Simulation summary

near-interface V_Al in a pseudomorphic Al0.25Ga0.75N/GaN(0001) heterostructure, 6.1-Å depth in Al0.25Ga0.75N relative to interface 2, where Al0.25Ga0.75N meets the (000-1) N-face of GaN, 4 bonds to N
functional: r2SCAN
remark: one site in one model; shallow levels aren't counted; the defect moves or rebonds away from this site
lowest-energy charge state with the Fermi level at the GaN valence band edge: 3 e
stable charge state for the Fermi level at the GaN conduction band minimum: -3 e

a shorted capacitor of wurtzite Al0.67Sc0.33N (0001) between Mo(110) electrodes, 8 cation planes thick, ordered alloy with zigzag chains of the rarer cation, bcc Mo strained to fit the film, single domain, with In in place of all the outermost cations at its top interface, polarized away from the top interface
functional: LDA on r2SCAN+rVV10 geometries
remark: not checked against measurements; an interface reacted
internal electric field along the film normal (positive along the polarization): -0.6 MV/cm

aqueous Si(SiH3)3–F + H3O⁺ acid hydrolysis reaction (Si–F cleavage, cluster model of Si following a halogen etch), 4 added explicit waters, c(etchant) = 1 mol/L, along the associative path
functional: ωB97M-V/SMD//B3LYP-D4
remark: this method missed its lab check; no saddle was found, so a constrained structure stands in for it; probably too high, as the hydronium must stay beside the bond
electronic energy of TS1 (Si–O bond formation) relative to the isolated reactants: 19.4 kJ/mol

SiI3* → SiI2* + I* on the Ni/Si-terminated NiSi(010) surface (lattice parameters b < a < c)
functional: harmonic transition-state theory on RPBE//rev-vdW-DF2
remark: an adsorbate has partly split
200 °C forward rate constant, log10(k/s⁻¹): 10.8
300 °C forward rate constant, log10(k/s⁻¹): 11.0
400 °C forward rate constant, log10(k/s⁻¹): 11.2

detachment of acac from BH2 in BH2OC(CH3)(CHC(CH3)(O))* on Mo(111), with both fragments remaining adsorbed, acac: acetylacetonate
functional: harmonic transition-state theory on RPBE//rev-vdW-DF2
remark: a lower, chelated state may have been missed
200 °C forward rate constant, log10(k/s⁻¹): 10.2
300 °C forward rate constant, log10(k/s⁻¹): 10.7
400 °C forward rate constant, log10(k/s⁻¹): 11.0

RhCl(PF3)2* → Rh(PF3)2* + Cl* on Rh(211) precovered with 5.6 Cl/nm², A = 1.78 nm²
functional: RPBE//rev-vdW-DF2
remark: a bond is so stretched that an adsorbate may be little more than its pieces; an adsorbed state may be short-lived; it may split as it lands; the saddle has no imaginary mode on a rigid slab
forward activation barrier from the adsorbed reactant: 0.14 eV

polar orthorhombic (Pca21) HfO2 with Sn on 6.25% of the cation sites, (111) film at -2% biaxial strain, one quasi-random Hf30Sn2O64 cell, uniform polarization reversal with oxygen crossing the cation planes, through Pbcm
functional: r2SCAN
remark: not checked against measurements
polarization switching barrier: 161.0 meV per formula unit
energy of the switched state relative to the initial state, with the dopant sites unchanged: -3.8 meV per formula unit
P_s = ΔP/2 along the c axis: 68.9 μC cm⁻²

cadmium sulfide (space group F-43m, No. 216), under (111)[1-10] shear, all other stress components relaxed
functional: r2SCAN
shear stress based on instantaneous area at a shear strain γ of 21%: 1.87 GPa
shear stress based on instantaneous area at a shear strain γ of 24.5%: 2.02 GPa
shear stress based on instantaneous area at a shear strain γ of 28%: 2.15 GPa
shear stress based on instantaneous area at a shear strain γ of 31.5%: 2.26 GPa
shear stress based on instantaneous area at a shear strain γ of 35%: 2.29 GPa
shear stress based on instantaneous area at a shear strain γ of 36.8%: 2.25 GPa

otherwise clean Si(001)-2×1, reaction SnCl3* → SnCl2* + Cl* (decomposition of an adsorbed fragment; the group's Cl moves to a surface Si atom that is three or more bonds from its site, and its Sn atom bonds to a surface Si atom that is three or more bonds from its site) at neighbouring atoms of two dimers in one row (Si-SnCl3 and Si-Cl), 2.36 nm² cell
functional: transition-state theory on rev-vdW-DF2//r2SCAN+rVV10
remark: r2SCAN+rVV10 missed its lab check on barriers; a state with two lone dangling bonds may have a lower, spin-polarized form; the surface rearranged as it relaxed
log₁₀ k at 400 °C (barrier crossing, k in s⁻¹): 9.9
log₁₀ k at 600 °C (barrier crossing, k in s⁻¹): 10.5
log₁₀ k at 800 °C (barrier crossing, k in s⁻¹): 10.8
log₁₀ k at 1000 °C (barrier crossing, k in s⁻¹): 11.1

amorphous In-Ga-Zn oxide (In:Ga:Zn = 2:1:2), O atom (bonded to 3 In and 1 Zn; 2.73 Å from the defect) at an O vacancy holding one H (charge +1; as H on metal; the missing O was bonded to 2 In and 1 Zn; nearest metals In at 2.0 Å, Zn at 2.1 Å, In at 2.1 Å, Zn at 2.9 Å and Ga at 3.6 Å)
functional: LAK on r2SCAN geometries
remark: such values missed their lab check; a learned potential made the glass
¹⁷O C_Q: -1.65 MHz

exchange reaction SnCl4(g) + BBr3(g) → SnBrCl3(g) + BBr2Cl(g)
functional: PW6B95-D3(BJ)//ωB97X-D3(BJ)
remark: not checked against measurements; part of the path wasn't followed, so the barrier may be higher
enthalpy of activation at 298 K measured from the separated reactants along the singlet path: 42.7 kJ/mol

OH-terminated α-cristobalite SiO2(101) with 4.9 single Si-OH groups per nm², band of the torsion of OH bonded to Si (mixed with the Mo-C stretch of C bonded to Mo and O; one mode per cell) at the reacting site after the step Mo(CO)6 → Mo(CO)5* + CO, simulation cell of 1.6 nm²
functional: r2SCAN+rVV10
remark: the product may have lower forms; less sure, as it couples to atoms that were held
weight of the assigned motion in the band: 61 %

amorphous In-Ga-Zn oxide (In:Ga:Zn = 1:4:1), Ga atom (bonded to 5 O at 1.86 to 2.00 Å), defect-free, quenched sample 8
functional: HSE06 on r2SCAN geometries
remark: such values missed their lab check; a learned potential made the glass
⁷¹Ga QCC (C_Q): -7.7 MHz

the aqueous cleavage of the Sc-O bond of Sc(OH)2(H2O)-OSc(OH)2(H2O) (a cluster model of Sc2O3) by HCl, 3 further explicit waters, etchant at 1 mol/L, its parts already together, a path on which the metal first binds the new group
functional: ωB97M-V/C-PCM//B3LYP-D4
remark: this method missed its lab check; the change with temperature is unreliable; the metal has fewer neighbors than in many solids, so may react far more easily than its film; the metal may hold too few waters; ωB97M-V's barriers on metals are below measured ones; forms with a further bridge, which can be much lower, were left out
log10 of the Eyring rate constant per bond (s⁻¹) at 80 °C and 1 M preassociated etchant: 5.5

clean monoclinic ZrO2(-111) surface, band of the Hf-Cl stretch of Cl bonded to Hf (one mode per cell) at the reacting site after the step HfCl4 → HfCl3* + Cl*, simulation cell of 1.3 nm²
functional: rev-vdW-DF2
remark: the product may have lower forms
mean internuclear distance r of the bonds taking part in the stretch: 2.326 angstrom

cation-anion co-doped HfO2 (Al on 6.25% of metal sites, H on 3.12% of anion sites) in the antipolar orthorhombic Pbca phase, fully relaxed, single Hf30Al2O62H2 SQS
functional: HSE06 on r2SCAN+rVV10 geometries
remark: not checked against measurements
highest occupied energy level vs. that of the polar Pca2_1 polymorph, aligned on the anions: -0.02 eV
anion-aligned conduction band edge, with the polar Pca21 phase's conduction band edge as zero: 0.00 eV